Calculations on the NaGe2AsCl14(0001) surface [P-31c, #163] with HSE06, with the vacuum from r2SCAN+rVV10 yield an ionisation energy by HSE06 of 8.61 eV and an electron affinity by HSE06 at the most stable face of 5.72 eV.
Calculations on the Ag2WSe4(001) surface [I-42m, #121] with HSE06, with the vacuum from r2SCAN+rVV10 yield an ionisation energy by HSE06 of 5.65 eV and an electron affinity by HSE06 at the most stable face of 4.14 eV.
With HSE06, with the vacuum from r2SCAN+rVV10, we obtain for the TlBiCl6(0001) surface [P312, #149] an ionisation energy by HSE06 of 8.12 eV and an electron affinity by HSE06 of 5.51 eV.
With HSE06, with the vacuum from r2SCAN+rVV10, we obtain for the (001) face of ZrNCl (zirconium chloronitride) [P4/nmm, #129] an ionisation energy by HSE06 of 8.25 eV and an electron affinity by HSE06 at the most stable face of 5.52 eV.
With HSE06, with the vacuum from r2SCAN+rVV10, we obtain for the chalcopyrite-type zinc silicon diphosphide(110) surface an ionisation energy by HSE06 of 5.89 eV and an electron affinity by HSE06 of 3.92 eV.
With HSE06, with the vacuum from r2SCAN+rVV10, we obtain for the CdAlI4(001) surface [P-1, #2] an ionisation energy by HSE06 of 6.30 eV and an electron affinity by HSE06 at the most stable face of 3.06 eV.
With HSE06, with the vacuum from r2SCAN+rVV10, we obtain for the h-boron nitride(0001) surface an ionisation energy by HSE06 of 6.59 eV and an electron affinity by HSE06 at the most stable face of 1.03 eV. In the lab, BN (cubic, F-43m) shows an electron affinity of -0.3 eV.
With HSE06, with the vacuum from r2SCAN, we obtain for the (001) face of ThNCl (thorium nitride chloride) [P4/nmm, #129] an ionisation energy by HSE06 of 6.49 eV and an electron affinity by HSE06 of 2.80 eV.
Calculations on the YInF6(111) surface [Amm2, #38] (against: GaAs) with HSE06, with the vacuum from r2SCAN+rVV10 yield an ionisation energy by HSE06 of 11.14 eV and an electron affinity by HSE06 of 4.69 eV.
With HSE06, with the vacuum from r2SCAN+rVV10, we obtain for the Pb2Cd(BO3)2(0001) surface [P-3, #147] (against: CdTe) an ionisation energy by HSE06 of 5.45 eV and an electron affinity by HSE06 of 1.16 eV.
Calculations on the ordered ZnHf0.5Ti0.5N2(100) surface [Pmn2_1, #31] with HSE06, with the vacuum from r2SCAN+rVV10 yield an ionisation energy by HSE06 of 4.74 eV and an electron affinity by HSE06 at the most stable face of 2.27 eV.
Calculations on the Li2PdCl6(100) surface [C2, #5] (atoms: as cut) with HSE06, with the vacuum from r2SCAN+rVV10 yield an ionisation energy by HSE06 of 8.61 eV and an electron affinity by HSE06 of 6.15 eV.
With HSE06, with the vacuum from r2SCAN+rVV10, we obtain for the (010) face of UO2Br2 (uranyl dibromide) [Pmna, #53] an ionisation energy by HSE06 of 8.24 eV and an electron affinity by HSE06 at the most stable face of 5.03 eV.
With HSE06, with the vacuum from r2SCAN+rVV10, we obtain for the (001) surface of ThNI [P4/nmm] an ionisation energy by HSE06 of 6.54 eV and an electron affinity by HSE06 of 2.77 eV.
With HSE06, with the vacuum from r2SCAN+rVV10, we obtain for the CuScSe2(01-12) surface [P3m1, #156] an ionisation energy by HSE06 of 5.38 eV and an electron affinity by HSE06 at the most stable face of 3.86 eV.
Calculations on the CuAu-ordered copper aluminium diselenide(001) surface with HSE06, with the vacuum from r2SCAN+rVV10 yield an ionisation energy by HSE06 of 5.29 eV and an electron affinity by HSE06 at the most stable face of 3.19 eV.
With HSE06, with the vacuum from r2SCAN+rVV10, we obtain for the (11-20) surface of CaMgSn2O6 [R3] (against: InP) an ionisation energy by HSE06 of 8.36 eV and an electron affinity by HSE06 of 4.32 eV.
With HSE06, with the vacuum from r2SCAN+rVV10, we obtain for the TaCoGe(110) surface [F-43m, #216] an ionisation energy by HSE06 of 5.15 eV and an electron affinity by HSE06 of 3.38 eV.
With HSE06, with the vacuum from r2SCAN+rVV10, we obtain for the OsSi4P4(001) surface [P1, #1] an ionisation energy by HSE06 of 5.86 eV and an electron affinity by HSE06 of 3.76 eV.
With HSE06, with the vacuum from r2SCAN+rVV10, we obtain for the (100) surface of ThTeF2 [P21/m] an ionisation energy by HSE06 of 4.86 eV and an electron affinity by HSE06 at the most stable face of 2.47 eV.
Calculations on the Tl3TaTe4(110) surface [I-43m, #217] with HSE06, with the vacuum from r2SCAN+rVV10 yield an ionisation energy by HSE06 of 5.19 eV and an electron affinity by HSE06 of 3.24 eV.
Calculations on the ThTeO4(010) surface [Pca2_1, #29] with HSE06, with the vacuum from r2SCAN+rVV10 yield an ionisation energy by HSE06 of 5.56 eV and an electron affinity by HSE06 of 1.48 eV.
Calculations on the ordered BeTe0.5Se0.5(110) surface [I-42d, #122] with HSE06, with the vacuum from r2SCAN+rVV10 yield an ionisation energy by HSE06 of 5.93 eV and an electron affinity by HSE06 at the most stable face of 3.10 eV.
With HSE06, with the vacuum from r2SCAN, we obtain for the ScGeO2N(001) surface [C2/m, #12] an ionisation energy by HSE06 of 7.33 eV and an electron affinity by HSE06 of 2.66 eV.